{"compound": "polar orthorhombic (Pca21) ZrO2 with Ga on 6.25% of the cation sites and compensating vacancies on 1.56% of the O sites", "system": "(001) film at -1% biaxial strain, one quasi-random Zr30Ga2O63 cell, single domain, axis 1 the long one and 3 along the polarization as counted from fluorite", "method": "DFT (LDA)", "remark": "not checked against measurements", "elastic constant C11 [GPa]": 381, "elastic constant C22 [GPa]": 403, "elastic constant C33 [GPa]": 411, "elastic constant C23 [GPa]": 148, "elastic constant C13 [GPa]": 130, "elastic constant C12 [GPa]": 176}
{"compound": "Ge-doped polar orthorhombic (Pca2_1) ZrO₂ with Ge on 6.25% of the cation sites and uncompensated vacancies on 1.56% of the O sites", "system": "zero stress, single Zr₃₀Ge₂O₆₃ SQS, single domain, axis 1 ∥ long axis, axis 3 ∥ P (fluorite reference)", "method": "DFT (LDA)", "remark": "not checked against measurements", "elastic constant C11 [GPa]": 360, "elastic constant C22 [GPa]": 363, "elastic constant C33 [GPa]": 358, "elastic constant C23 [GPa]": 126, "elastic constant C13 [GPa]": 117, "elastic constant C12 [GPa]": 144}
{"compound": "wurtzite Al0.75Sc0.25N with Hf on 18.8% of the cation sites and compensating vacancies on 6.25% of the cation sites", "system": "stress-free, one quasi-random Al24Sc12Hf9N48 cell, single domain", "method": "r²SCAN+rVV10", "remark": "not checked against measurements", "elastic constant C11 [GPa]": 276, "elastic constant C12 [GPa]": 171, "elastic constant C13 [GPa]": 135, "elastic constant C33 [GPa]": 158, "elastic constant C44 [GPa]": 120}
{"compound": "wurtzite-type AlN with zinc substituted on 8.33% and silicon on 8.33% of the cation sites", "system": "(0001) film, equibiaxial strain +3%, one SQS realization (Al₄₀Zn₄Si₄N₄₈), single polarization domain", "method": "DFT-PBEsol", "remark": "not checked against measurements", "elastic constant C11 [GPa]": 318, "elastic constant C12 [GPa]": 95, "elastic constant C13 [GPa]": 104, "elastic constant C33 [GPa]": 267, "elastic constant C44 [GPa]": 114}